## Mg2RuCoSb2 (space group C2/c, No. 15), neutral Ru-on-Sb antisite defect (Ru_Sb), 24 atoms per supercell, pure elements as reference
DFT (PBEsol) results
formation enthalpy: 2.53 eV

## melilite-type Ba2CoSi2O7
HSE06 hybrid DFT results
theoretical widest DOS gap near the Fermi level E_F: 4.583 eV
theoretical electronic gap between occupied and empty levels: 4.583 eV
maximum site-projected spin moment: 2.636 μ_B

## (1 1 0)-oriented Rh3NiGa2 surface (space group P4/mmm, No. 123), t_film = 6.3 Å
DFT (PBEsol) results
work function φ: 4.92 eV

## BaAu4In6 (space group P-6m2, No. 187), Pb replacing In (Pb_In) (11-fold site), 1 out of 18
TM results
remark: doubtful
N(E) within ~0.4 eV of E_F: 0.395 states/eV per atom

## (1 0 1)-oriented Ca4Ga2N surface (space group I41/amd, No. 141), t_film = 9.3 Å
HISS results
theoretical energy gap: 0.00 eV

## V2RhPt5 (space group Pbam, No. 55), Au replacing Pt (Au_Pt) (site 1 of 3), 1 out of 20
r2SCAN meta-GGA results
remark: doubtful
N(E) within ~0.4 eV of E_F: 0.899 states/eV per atom
spin polarization around the Fermi energy: 57.51 %
M_tot per cell: 8.26 μ_B
maximum site-projected spin moment: 1.680 μ_B

## Cu3SnSb (space group P21/m)
HSE06 hybrid DFT results
E_form: 0.04 eV atom⁻¹

## (1 1 0)-oriented chalcopyrite CuGaTe2 surface, t_film = 8.5 Å
r2SCAN meta-GGA results
theoretical smallest valence-to-conduction band gap at the same k-point: 1.391 eV
experiment: bulk CuGaTe2 (chalcopyrite, I-42d): band gap = 1.23 eV

## (1 0 0)-oriented In4AlSb5 surface (space group I-4m2, No. 119), t_film = 9.1 Å
DFT-LDA results
electron affinity: 4.06 eV

## V3PO7, thin film exposing the (11-20) face, around 8 Å in thickness, indices relative to the ordered structure's axes, outermost V exchanged for Ti
HSE06 hybrid DFT results
electron affinity: 4.88 eV

## Ta3WCo8 (space group P3m1, No. 156), neutral Co vacancy defect (v_Co) (site 3 of 4), 36 atoms per supercell, pure elements as reference
DFT (PBEsol) results
formation enthalpy: 2.30 eV

## CaMg2V2O8 (space group R3m, No. 160)
r2SCAN meta-GGA results
average volume per atom: 11.9 Å^3/atom

## Au2InSn, thin film exposing the (11-20) face, around 8 Å in thickness, indices relative to the ordered structure's axes, outermost In exchanged for Al
r2SCAN meta-GGA results
N(E) within ~0.2 eV of E_F: 0.285 states/eV per atom

## Cd3Hg2Se2Te3 (space group Cm)
Stillinger-Weber (force field) results
isotropic shear modulus μ (Hill approximation): 19.81 GPa
Young's modulus (Voigt–Reuss–Hill average): 51.99 GPa
ν_VRH: 0.312
longitudinal sound velocity v_l (polycrystalline): 3.275 km s⁻¹
transverse elastic wave velocity in the polycrystal: 1.712 km s⁻¹
θ_D from elastic constants: 180.7 K

## Co2Cu5 (space group Immm)
DFT (PBEsol) results
N(E) within ~0.4 eV of E_F: 0.924 states/eV per atom
spin polarization around the Fermi energy: -62.19 %
maximum site-projected spin moment: 1.480 μ_B

## (1 1 0)-oriented Hf2RuRh surface (space group P4/mmm, No. 123), t_film = 6.8 Å
BLYP results
theoretical energy gap: 0.00 eV

## C15 NbCr2 (space group Fd-3m)
DFT-LDA results
N(E) within ~0.4 eV of E_F: 1.172 states/eV per atom

## Cs3SnPSe7 (space group P-1, No. 2), neutral Cs vacancy defect (v_Cs) (9-fold site), simulation box of 24 atoms
DFT (PBEsol) results
M_tot per cell: 1.001 μ_B
maximum site-projected spin moment: 0.235 μ_B

## Sn6Ge5Si (space group P3m1), Ga substituting for Ge (site 2 of 5), 1 in 15
r2SCAN meta-GGA results
N(E) within ~0.4 eV of E_F: 0.097 states/eV per atom

## SrAl2S4 (space group I422, No. 97)
DFT (PBEsol) results
C44: 25.24 GPa
ν_VRH: 0.241
longitudinal sound velocity v_l (polycrystalline): 5.105 km s⁻¹
transverse elastic wave velocity in the polycrystal: 2.982 km s⁻¹
θ_D from elastic constants: 347.4 K

## LaNi2Zn5, thin film exposing the (010) face, around 7 Å in thickness, indices relative to the ordered structure's axes, outermost Zn exchanged for Cd
HSE06 hybrid DFT results
work function φ: 3.58 eV

## Ti3C2O (space group C2/m, No. 12)
DFT-LDA results
N(E) within ~0.4 eV of E_F: 0.346 states/eV per atom

## CaGa2B2O7 (space group R-3c)
BEEF-vdW results
remark: doubtful: it includes the strain energy of another functional's geometry
E_form: -2.39 eV atom⁻¹

## (1 0 0)-oriented UPS surface (space group P4/nmm, No. 129), t_film = 3.7 Å
LDA+SOC results
remark: doubtful: it includes the strain energy of another functional's geometry
surface energy: 1.39 J/m^2

## K2CdSnS4 (space group C2), (100) surface, 10.6 Å film
DFT-LDA results
ionization energy: 5.66 eV

## MoPt9In2 (space group P4/mmm, No. 123), Zn replacing Pt (Zn_Pt) (site 3 of 4), 1 out of 18
DFT (PBEsol) results
N(E) within ~0.4 eV of E_F: 0.584 states/eV per atom

## (1 0 1)-oriented VWSn surface (space group I4/mmm, No. 139), t_film = 6.2 Å
HSE06 hybrid DFT results
work function φ: 3.86 eV

## RuIrO4 (space group Cmmm), neutral Ru-on-Ir antisite, 24-atom cell, from the pure elements
N12 results
formation enthalpy: -0.69 eV

## LaAuS2 (space group Pmma, No. 51), neutral Au vacancy defect (v_Au), simulation box of 32 atoms
HSE06 hybrid DFT results
theoretical widest DOS gap near the Fermi level E_F: 0.946 eV
theoretical electronic gap between occupied and empty levels: 0.000 eV

## (11-20)-oriented Au5CuSn6 surface (space group P-31m, No. 162), t_film = 7.4 Å
HSE06 hybrid DFT results
remark: doubtful
N(E) within ~0.2 eV of E_F: 0.482 states/eV per atom

## Ti3Rh2NiGaAl2 (space group Amm2, No. 38), Nb replacing Ti (Nb_Ti) (site 1 of 2), x_Nb = 16.7%
DFT (PBEsol) results
N(E) within ~0.4 eV of E_F: 0.586 states/eV per atom

## ScSbS3 (space group P21/m, No. 11)
r2SCAN+D3(BJ) results
average volume per atom: 23.1 Å^3/atom